LaAlO3 with the perovskite structure, (110) film at -2% biaxial strain, space group Imma, pseudocubic axes a ≤ b | PBEsol on r2SCAN+rVV10 geometries (remark: this method missed its lab check) | electronic dielectric constant along a 4.83 | high-frequency relative permittivity ε∞ in the b direction 4.84 | c-axis electronic dielectric constant 4.77
reaction MoCl2* + H* → MoCl* + HCl* on Mo/Si-terminated tetragonal MoSi2(110) | r2SCAN+rVV10//rev-vdW-DF2 (remark: the same calculation in rev-vdW-DF2 missed its lab check) | reaction barrier referenced to the separately adsorbed reactants 2.08 eV